Within GGA-PBE, Ti8C5 [R-3m] is found to have a lattice parameter a of 6.133 Å and a unit-cell parameter c of 14.87 Å. When Ti8C5 (R-3m) is measured, a = 6.115, c = 14.9 Å (trigonal ordered).

SnO2 [I-42d, no. 122] was studied in r²SCAN, where its lattice parameter a equals 5.788 Å and its unit-cell parameter c equals 8.051 Å.